Compound, Symmetry, System, Theory, Result
Pt3S2Se4, No. 12, "2D sheet, 1 layer", PET-OMAD-S+D3(BJ) (machine-learned potential), cleavage energy Ecl 1.00 J/m^2
AlBN2, No. 44, -, HSE06, computed bandgap energy 3.52 eV